Simulation summary

| Crystal | Space group | Case | Method | Remark | Result |
|---|---|---|---|---|---|
| CaIrGa4 | Pmma | (001) surface, 13.8 Å film | HISS | - | DOS near E_F (about ±0.2 eV) 0.356 states/eV per atom |
| Rh8Sn | I4/mmm | - | optPBE-vdW | - | DOS near E_F (about ±0.2 eV) 1.606 states/eV per atom |
| (110) Cu2AlTeSe2 surface | Cmc2_1 | film 11.9 angstroms in thickness | r2SCAN+D3(BJ) | - | DOS near E_F (about ±0.2 eV) 0.587 states/eV per atom |
| TiFe2Rh | F-43m | - | vdW-DF | - | DOS near E_F (about ±0.2 eV) 0.522 states/eV per atom; mean Fermi speed 2.672 10⁵ m/s; spin polarization P close to the Fermi level -49.58 %; largest local magnetic moment (spin contribution) 2.761 μ_B |
| (110) Ba2ZnIn surface | Fm-3m | film 11.6 angstroms in thickness | r²SCAN | - | DOS near E_F (about ±0.2 eV) 0.818 states/eV per atom |
| (110) TiNb2Mn3 surface | P4/mmm | film 4.2 angstroms in thickness | r²SCAN | doubtful | DOS near E_F (about ±0.2 eV) 0.950 states/eV per atom; spin polarization P close to the Fermi level -33.63 %; largest local magnetic moment (spin contribution) 2.765 μ_B |
| (110) Ta3Pt4 surface | I4/mmm | film 4.7 angstroms in thickness | r²SCAN | doubtful | DOS near E_F (about ±0.2 eV) 0.615 states/eV per atom |
| (110) Nb4CrN5 surface | I4/m | film 9.7 angstroms in thickness | HSE06 | - | DOS near E_F (about ±0.2 eV) 0.303 states/eV per atom; spin polarization P close to the Fermi level 0.20 %; largest local magnetic moment (spin contribution) 2.668 μ_B |
| CoPtSe4 | P2/m | 2D form, 2-layer slab | LDA | - | DOS near E_F (about ±0.2 eV) 0.712 states/eV per atom |
| Co3Ni | Pmmn | (100) surface, 7.9 Å film | HSE12s | doubtful: the cells may be in different spin or electronic states, so their differences needn't come from the stated change | DOS near E_F (about ±0.2 eV) 0.210 states/eV per atom; spin polarization P close to the Fermi level -6.61 %; largest local magnetic moment (spin contribution) 2.255 μ_B |
| (001) MoPd12 surface | Im-3 | film 11.0 angstroms in thickness | TM | - | DOS near E_F (about ±0.2 eV) 1.114 states/eV per atom |
| LuFe4Ge2 | - | (100)-oriented film, thickness ~10 Å, Sn replacing the outermost Ge atoms | PBEsol | - | DOS near E_F (about ±0.2 eV) 0.801 states/eV per atom; spin polarization P close to the Fermi level -14.29 %; largest local magnetic moment (spin contribution) 2.137 μ_B |